DFT results

| crystal | space group | system | theory | remark | result |
|---|---|---|---|---|---|
| Gd3LuV4O16 | #21 | - | r²SCAN | - | opposite-spin valence band edge below the VBM 0.01 eV; CBM offset between the two spin channels 0.03 eV |
| NaTbSeS | R3m | - | r²SCAN | - | ΔE_f -2.1 eV per atom |
| Gd2RuPt | P4/mmm | - | r²SCAN | - | ω_p 3.51 eV; √⟨v_F²⟩ 6.59 ×10⁵ m/s; ρλ 28.2 ×10⁻¹⁶ Ω m²; lowest plasma frequency ω_p 3.01 eV; ω_p,max 4.35 eV; ρλ product along the best axis 18.8 ×10⁻¹⁶ Ω m² |
| NaBa3SbO6 | #167 | - | r²SCAN | - | V_zz at the Na nucleus -1.50 ×10²¹ V/m²; EFG asymmetry parameter η at the Na site 0.00; Na NQCC (absolute value) 3.76 MHz; highest NQR transition frequency for Na 1.88 MHz; V_zz at the Ba nucleus -12.3 ×10²¹ V/m²; EFG asymmetry parameter η at the Ba site 0.70 |
| ordered SnSb0.8As0.2 | #139 | 119Sn Mössbauer spectroscopy | r2SCAN+rVV10 | - | mean IS (vs. CaSnO3 or SnO2) 2.52 mm/s |
| C5HN9O4 | P21/c | - | r2SCAN+rVV10 | - | shortest H–N bond length 1.05 Å; shortest N–N bond length 1.11 Å; shortest O–N bond length 1.22 Å; shortest C–N bond length 1.33 Å |
| Ba2CoRhGa6 | R-3m | - | r²SCAN | - | ρ × λ (worst axis) 37.1 ×10⁻¹⁶ Ω m² |
| U4Os7Ge6 | Im-3m | - | r²SCAN | - | electronic density of states at the Fermi level N(E_F) 1.08 per eV per atom |
| C7H15F6N2O2P | #4 | - | HSE06 | - | computed band gap E_g 6.4 eV |
| K3CdCl5 | #140 | - | r2SCAN+rVV10 | - | computed minimum direct band gap 3.95 eV |
| Ba4As3 | #220 | - | r2SCAN+rVV10 | metallic, and in good metals electrons carry most of the heat | bulk/shear modulus ratio 2.32; longitudinal elastic wave velocity (v_l) 3.23 km/s; transverse speed of sound 1.69 km/s; average sound velocity 1.89 km/s; Debye temp. 172 K; minimum lattice contribution to the thermal conductivity 0.35 W/m·K |
| Zr3Ir2AuAl3 | P-62m | - | r²SCAN | - | density of states at the Fermi level with spin-orbit coupling 0.28 per eV per atom |
| CuS2 | C2/m | - | r²SCAN | - | elastic tensor component C11 92.8 GPa; elastic tensor component C12 57.5 GPa; elastic tensor component C13 71.7 GPa; elastic tensor component C22 120 GPa; elastic tensor component C23 53.1 GPa; elastic tensor component C33 170 GPa |
| Sr2Cu2CmRuO9 | #156 | - | r²SCAN | - | magnitude of the Cu spin magnetic moment with spin-orbit coupling 0.72 μB; absolute local spin moment on curium including SOC 6.40 μB; magnitude of the Ru spin magnetic moment with spin-orbit coupling 1.47 μB; total spin moment (SOC included) 3.86 μB per formula unit |
| MgGe2Te3 | #71 | - | r2SCAN+rVV10 | - | bandgap pressure coefficient α_P -46.6 meV/GPa; computed derivative of the band gap with respect to ln V 2.51 eV; computed derivative of the smallest direct gap with respect to ln V 2.37 eV; K 53.9 GPa |
| V(SO4)2 | #1 | - | r2SCAN+U | - | computed band gap E_g 0.9 eV |